crystal & symmetry & system & functional & result \\
\hline
GaAl$_3$AsSb$_3$ & R3m, rhombohedral & under uniaxial strain of -1.5% in the [1$\bar{1}$00] direction & PET-OMat-S+D3(BJ) (machine-learned potential) & min. optical phonon freq. at Γ (imag. as negative) 36.06 1/cm \\
Ti2PtNiAl2 & P-6m2 & - & HSE06 hybrid DFT & theoretical VBM–CBM gap 0.00 eV \\